DFT results

defect chalcopyrite zinc gallium telluride (space group I-4, no. 82), temperature: 300, bands: hse06, carriers: electrons, doping: 19 by AMSET (r2SCAN's bands fitted to HSE06's, with spin-orbit coupling) => mobility of electrons at 300 K by AMSET 142 cm²/(V s), mobility of electrons at 300 K by AMSET along the second-best axis 126 cm²/(V s), share of polar phonons in the pure crystal's scattering of electrons at 300 K 98 %, rate at which polar phonons scatter electrons in the pure crystal at 300 K 28.1 per ps, mobility with 10¹⁹ electrons per cm³ at 300 K by AMSET 156 cm²/(V s), conductivity with 10¹⁹ electrons per cm³ at 300 K by AMSET 251 S/cm
I-gold monobromide (space group I4<sub>1</sub>/amd, no. 141), temperature: 300, carriers: electrons, doping: 19 by AMSET in r2SCAN with spin-orbit coupling => mobility of electrons at 300 K by AMSET 489 cm²/(V s), Seebeck coefficient with 10¹⁹ electrons per cm³ at 300 K by AMSET -146 μV/K
aluminium antimonate (AlSbO<sub>4</sub>) (space group P2/c, no. 13), temperature: 300, carriers: electrons, doping: 19 by AMSET in r2SCAN with spin-orbit coupling => mobility of electrons at 300 K by AMSET 254 cm²/(V s), Seebeck coefficient with 10¹⁹ electrons per cm³ at 300 K by AMSET -137 μV/K
magnesium orthogermanate (Mg<sub>2</sub>GeO<sub>4</sub>) (space group P4<sub>1</sub>22, no. 91), temperature: 300, bands: hse06, carriers: electrons, doping: 19 by AMSET (r2SCAN's bands fitted to HSE06's, with spin-orbit coupling) => mobility of electrons at 300 K by AMSET 249 cm²/(V s), mobility of electrons at 300 K by AMSET along the second-best axis 253 cm²/(V s), share of polar phonons in the pure crystal's scattering of electrons at 300 K 93 %, rate at which polar phonons scatter electrons in the pure crystal at 300 K 18.0 per ps, mobility with 10¹⁹ electrons per cm³ at 300 K by AMSET 112 cm²/(V s), conductivity with 10¹⁹ electrons per cm³ at 300 K by AMSET 179 S/cm